Simulation summary

[r²SCAN] La2Zr2O5Se2 (I4/mmm), for T = 600 K: cubic force at classical thermal amplitudes (% of harmonic) = 22, 100 × τ_4ph⁻¹/τ_total⁻¹ for heat-carrying modes = 12, wave-like tunneling share of κ_L in percent = 11
[r²SCAN+U] BaMn(SO4)2 (R-3), at 600 K: cubic force at classical thermal amplitudes (% of harmonic) = 18, 100 × τ_4ph⁻¹/τ_total⁻¹ for heat-carrying modes = 21, wave-like tunneling share of κ_L in percent = 35
[r²SCAN] Ti7TaN8 (Fm-3m), for T = 300 K: cubic force at classical thermal amplitudes (% of harmonic) = 14, 100 × τ_4ph⁻¹/τ_total⁻¹ for heat-carrying modes = 21
[r²SCAN+rVV10] AgIn2AsS2 (I-4m2), for T = 300 K: cubic force at classical thermal amplitudes (% of harmonic) = 22, 100 × τ_4ph⁻¹/τ_total⁻¹ for heat-carrying modes = 37, wave-like tunneling share of κ_L in percent = 7
[r²SCAN+U] NiFe2(PO4)3 (R-3c), for T = 300 K: cubic force at classical thermal amplitudes (% of harmonic) = 16, 100 × τ_4ph⁻¹/τ_total⁻¹ for heat-carrying modes = 24, wave-like tunneling share of κ_L in percent = 25
[r²SCAN+rVV10] Mg2In2Te5 (P-3m1), for T = 300 K: cubic force at classical thermal amplitudes (% of harmonic) = 23, 100 × τ_4ph⁻¹/τ_total⁻¹ for heat-carrying modes = 17, wave-like tunneling share of κ_L in percent = 7
[r²SCAN+rVV10] AgInSnSe4 (I-4), at 300 K: cubic force at classical thermal amplitudes (% of harmonic) = 20, 100 × τ_4ph⁻¹/τ_total⁻¹ for heat-carrying modes = 19, wave-like tunneling share of κ_L in percent = 3
[r²SCAN] BaSr2GaO4F (I4/mcm), for T = 300 K: cubic force at classical thermal amplitudes (% of harmonic) = 17, 100 × τ_4ph⁻¹/τ_total⁻¹ for heat-carrying modes = 9, wave-like tunneling share of κ_L in percent = 14
[r²SCAN+U] Ti3V2O9 (C2/c), for T = 600 K: cubic force at classical thermal amplitudes (% of harmonic) = 21, 100 × τ_4ph⁻¹/τ_total⁻¹ for heat-carrying modes = 12, wave-like tunneling share of κ_L in percent = 36
[r²SCAN] Na6ZnS4 (P63mc), for T = 300 K: cubic force at classical thermal amplitudes (% of harmonic) = 27, 100 × τ_4ph⁻¹/τ_total⁻¹ for heat-carrying modes = 11, wave-like tunneling share of κ_L in percent = 24
[r²SCAN] PtF4 (Fdd2), at 300 K: cubic force at classical thermal amplitudes (% of harmonic) = 17, 100 × τ_4ph⁻¹/τ_total⁻¹ for heat-carrying modes = 14, wave-like tunneling share of κ_L in percent = 5
[r²SCAN+rVV10] Sr3Te2S (I4/mmm), for T = 300 K: cubic force at classical thermal amplitudes (% of harmonic) = 18, 100 × τ_4ph⁻¹/τ_total⁻¹ for heat-carrying modes = 20, wave-like tunneling share of κ_L in percent = 5